DFT results

Calculations on NbCoP (P31m) with AM05 yield a density of electronic states g(E) within roughly 0.4 eV on either side of the Fermi level of 0.783 states/eV per atom.
With r2SCAN, we obtain for the (001) surface of CaRhSn2 (Cmcm) (11.2 Å film) a specific surface energy of 0.95 J m-2.
With LDA, we obtain for Rb4I7Cl (Amm2, orthorhombic) a me* of 0.59 m_0.
Calculations on a P-for-S substitution (next to 5 Pb and 1 Sr) in SrPb3S4 (Cmmm, orthorhombic) (1 of 16 replaced) with r²SCAN+rVV10 yield a ΔE_sub of 2.38 eV.
Calculations on Pt2Al3 (P-3m1, trigonal) with r²SCAN+D3(BJ) yield a density of electronic states g(E) within roughly 0.4 eV on either side of the Fermi level of 0.174 states/eV per atom.
Calculations on a (100)-oriented surface of Sc2In3GaN6 (C2/m, monoclinic) (9.6 Å slab) with PBEsol yield a work function of 4.22 eV.
Calculations on a (100)-oriented surface of LaRuGe3 (I4mm, tetragonal) (8.8 Å slab) with optB88-vdW yield a density of electronic states g(E) within roughly 0.2 eV on either side of the Fermi level of 0.502 states/eV per atom.
Calculations on a neutral N self-interstitial in Ca3InN3 (Cmcm, orthorhombic) (28 atoms per supercell) with B1WC (remark: doubtful: the result may have an error that comes from the set-up or the analysis) yield a maximum spin magnetic moment on a single atom of 0.095 μ_B.
With HSE06, we obtain for a Zn-for-Cd substitution (site 3 of 3) in MgCd5S6 (R3, rhombohedral) (1 of 20 replaced) a unit-cell parameter a of 7.151 angstrom, a c-axis lattice parameter of 20.12 angstrom, an average distance from the dopant site to its 4 nearest neighbors of 2.387 angstrom and an atomic volume change ΔΩ/Ω0 of -0.986 %.
With HSE06, we obtain for a (10-10)-oriented surface of Au7In6Sb2 (P-3m1, trigonal) (7.9 Å slab) a density of electronic states g(E) within roughly 0.2 eV on either side of the Fermi level of 0.260 states/eV per atom.
Calculations on a neutral Zr vacancy (12-fold site) in Zr3Ni2Si4 (C2/m) (27-atom cell) with r2SCAN yield an average outward breathing displacement of the defect's nearest neighbours of 0.003 angstrom and a largest displacement magnitude among host-lattice atoms of 0.204 angstrom.
With TASK, we obtain for a (100)-oriented surface of YPd2Zn4 (P42/mnm, tetragonal) (7.3 Å slab) (remark: doubtful) a density of electronic states g(E) within roughly 0.2 eV on either side of the Fermi level of 0.498 states/eV per atom.